Computed values

Task: estimate the DFT (r2SCAN) result for tetragonal CaB2C2 in I4/mcm.
Answer: ρ 2.70 g/cm^3, ΔE vs. competing phases -71 meV per atom and cohesive energy 6.37 eV atom⁻¹

Task: estimate the r2SCAN+rVV10 result for Rb2HgNiCl6 in Fm-3m.
Answer: ρ 4.22 g/cm^3, ΔE vs. competing phases 40 meV per atom and cohesive energy 3.04 eV atom⁻¹

Task: estimate the r2SCAN+rVV10 result for trigonal RbNa3Pt2C4 in P-3m1.
Answer: ρ 4.83 g/cm^3, ΔE vs. competing phases 101 meV per atom and cohesive energy 4.77 eV atom⁻¹

Task: estimate the r2SCAN+U result for monoclinic Ba2CuV2O8 in C2/m.
Answer: ρ 4.21 g/cm^3 and ΔE vs. competing phases 29 meV per atom

Q: What does DFT (r2SCAN) give for trigonal Sr2MgH6 in P-3m1?
A: The ρ is 3.14 g/cm^3, the ΔE vs. competing phases is 5 meV per atom and the cohesive energy is 2.69 eV atom⁻¹.

Q: What does DFT (r2SCAN) give for orthorhombic TaMoC in P21212 (no spin)?
A: The ρ is 12.26 g/cm^3, the cohesive energy is 7.49 eV atom⁻¹ and the total density of states (TDOS) at EF is 0.36 per eV per atom.

Q: What does DFT (PBE) give for tetragonal Rh2Pd2PtIn6 in P4/mmm?
A: The ρ is 10.41 g/cm^3, the ΔE vs. competing phases is 43 meV per atom, the cohesive energy is 3.89 eV atom⁻¹ and the total density of states (TDOS) at EF is 0.58 per eV per atom.

Task: estimate the DFT (r2SCAN) result for Lu3Ir7CuB2 in C2 (no spin).
Answer: ρ 16.74 g/cm^3, cohesive energy 6.67 eV atom⁻¹ and total density of states (TDOS) at EF 0.444 per eV per atom